Computed values

| compound | symmetry | system | functional | remark | effective phonon energy at charge 0, 0/-1 configuration coordinate [meV] | energy released on relaxing charge state -1 from the equilibrium geometry of charge state 0 to its own [eV] | Huang-Rhys parameter for charge state -1, from the relaxed geometry of charge state 0 | effective phonon energy at charge -1, 0/-1 configuration coordinate [meV] |
|---|---|---|---|---|---|---|---|---|
| monoclinic HfO2 | P21/c | Sr on Hf's site, net spin 0 μB at charge 0 and 1 μB at charge -1, in a metastable form at charge 0 | DD-r²SCAN | one charge is never the lowest (negative U); such values missed their lab check | 43 | 4.40 | 140 | 30 |